Calculated properties

monoclinic hafnia, In–N defect pair (In_{Hf}–N_{O}), charge +3, at a 3-fold site of O, C1 symmetry, local vibrational mode: the highest of 2; DFT (r2SCAN) (remark: its lab check passed, but had no case like this); harmonic ¹⁴N → ¹⁵N isotope shift for the defect N atom -22.5 cm^-1; Δω_harm (¹⁶O → ¹⁸O at an O site 1.35 Å from the defect N) -17.0 cm^-1
wurtzite GaN (P63mc), B on Ga's site next to interstitial H, charge +1, Cs symmetry, local vibrational mode: the 6th highest of 13, a bend or wag of H across its bond to N; DFT (r2SCAN) (remark: may lie within the host's longitudinal optical band); harmonic vibrational frequency shift on substituting ¹⁰B for the defect's ¹¹B 1.8 cm^-1; harmonic ¹⁴N → ¹⁵N isotope shift for an N atom 1.01 Å from the defect H atom -6.5 cm^-1
alpha-quartz silicon dioxide (P3221, trigonal), C on the Si site (C_{Si}), charge 0, C2 symmetry, local vibrational mode: the highest of 6, in a phonon gap; DFT (r2SCAN) (remark: its lab check passed, but had no case like this); change in harmonic wavenumber when the defect's carbon-12 atom is replaced by carbon-13 -17.4 cm^-1
InGaZnO4 (P2/m), Zn on Ga's site next to interstitial H, Ga and Zn ordered in rows, charge 0, Cs symmetry, local vibrational mode: the highest of 3, mainly a stretch of O-H; DFT (r2SCAN) (remark: rough, as the stretch pulls hard on its neighbours); deuterium isotopic shift Δν in the harmonic approximation (D substituted for the defect H) -973.5 cm^-1; harmonic isotopic frequency ratio ω_H/ω_D (D substituted for the H atom of the defect) 1.376; Δω_harm (¹⁶O → ¹⁸O at an O site 0.97 Å from the defect H) -10.9 cm^-1
4H-SiC (P63mc), interstitial Si, 4H polytype, charge 0, Cs symmetry, local vibrational mode: the 3rd highest of 4 found about its light atoms, mostly of atoms other than the defect's Si, in a phonon gap; DFT (r2SCAN) (remark: its lab check passed, but had no case like this; further local modes may be missing); harmonic vibrational frequency shift on substituting ³⁰Si for the defect's ²⁸Si -2.1 cm^-1
β-Si3N4 (P63/m), B on Si's site next to Si on N's site, charge +2, C1 symmetry, local vibrational mode: the 2nd highest of 2, in a phonon gap; DFT (r2SCAN) (remark: its lab check passed, but had no case like this; may lie within the host's longitudinal optical band); harmonic vibrational frequency shift on substituting ¹⁰B for the defect's ¹¹B 3.6 cm^-1
α-aluminum oxide (R-3c, rhombohedral), C–vacancy defect pair (C_{Al}–V_{O}), charge +1, C1 symmetry, local vibrational mode: the highest of 2, mainly a stretch of O-C; DFT (r2SCAN) (remark: its lab check passed, but had no case like this); change in harmonic wavenumber when the defect's carbon-12 atom is replaced by carbon-13 -26.8 cm^-1; Δω_harm (¹⁶O → ¹⁸O at an O site 1.33 Å from the defect C) -19.7 cm^-1
HZO (Pc, monoclinic), C–Si defect pair (C_{O}–Si_{Hf}), polar orthorhombic phase, Hf and Zr in alternate (001) planes, charge +4, at a 4-fold site of O, C1 symmetry, local vibrational mode: the 3rd highest of 5, mainly a stretch of O-Si; DFT (r2SCAN) (remark: its lab check passed, but had no case like this); harmonic vibrational frequency shift on substituting ³⁰Si for the defect's ²⁸Si -9.5 cm^-1; Δω_harm (¹⁶O → ¹⁸O at an O site 1.66 Å from the defect Si) -33.4 cm^-1
bixbyite indium(III) oxide (Ia-3, cubic), N–Si defect pair (N_{O}–Si_{In}), charge +3, C1 symmetry, local vibrational mode: the 5th highest of 6, mostly of atoms other than the defect's N and Si, in a phonon gap; DFT (r2SCAN) (remark: its lab check passed, but had no case like this); harmonic vibrational frequency shift on substituting ³⁰Si for the defect's ²⁸Si -1.0 cm^-1
diamond cubic silicon (Fd-3m, cubic), Au–H defect pair (Au_{Si}–H_{i}), charge 0, Cs symmetry, local vibrational mode: the 2nd highest of 2, mainly a stretch of Si-H; DFT (r2SCAN) (remark: the ground state's spin is unsure; less sure, as it changed much in a smaller cell; rough, as the stretch pulls hard on its neighbours); deuterium isotopic shift Δν in the harmonic approximation (D substituted for the defect H) -282.4 cm^-1; harmonic isotopic frequency ratio ω_H/ω_D (D substituted for the H atom of the defect) 1.374; ²⁸Si→³⁰Si isotope shift of the harmonic frequency for one Si atom 1.69 Å from the defect's H -1.7 cm^-1
hexagonal lanthana (P-3m1, trigonal), Ge–N defect pair (Ge_{La}–N_{O}), charge +2, at a 4-fold site of O, C1 symmetry, local vibrational mode: the 3rd highest of 3 found about its light atoms; DFT (r2SCAN) (remark: its lab check passed, but had no case like this; further local modes may be missing); harmonic ¹⁴N → ¹⁵N isotope shift for the defect N atom -11.9 cm^-1